First-principles data

HSE06 gives cubic perovskite potassium nickel trifluoride (+1.5% (001) biaxial strain) a maximum spin magnetic moment on a single atom of 1.755 Bohr magnetons. Experiment gives unstrained KNiF3 (cubic, Pm-3m) an ordered moment of 2.2 μB (for Ni, 4.2 K).